Simulation summary

cubic strontium fluoride, (110) biaxial strain, ε = +1% / PET-OMat-S (machine-learned potential) (remark: without LO-TO splitting) / ω_max(Γ): 269 cm⁻¹; vs observed: unstrained SrF2 (fluorite, Fm-3m): highest zone-centre phonon 383 cm⁻¹ (300 K)
CuBi2TiO6 [P4mm] / DFT-LDA / net magnetization: 0.10 Bohr magnetons per atom
TaVN2 [P-6m2], (0001) biaxial strain, ε = +2% / r2SCAN+SOC / calculated E_g: 0.00 eV
YScGaN3 [C2/m], fixed YScAlN3 cell / r²SCAN / calculated minimum direct band gap: 1.453 eV
CuPt-ordered Ga0.5Al0.5As [R3m] / GW (G0W0 from PBE) / calculated E_g: 1.48 eV
L11 NiCu [R-3m] / DFT-LDA (remark: doubtful) / net magnetization: 0.00 Bohr magnetons per atom
ZrC [P63mc], started as P63mc (form 2) / rSCAN (remark: doubtful: it includes the strain energy of another functional's geometry) / E_f: -0.52 eV/atom; vs observed: ZrC (cubic, Fm-3m): formation enthalpy -47.7 kcal/mol
ZrF4 (zirconium tetrafluoride) [P2/c] / GLLB-SC (remark: doubtful) / direction-averaged hole mass m_h (harmonic mean): 1.408 m₀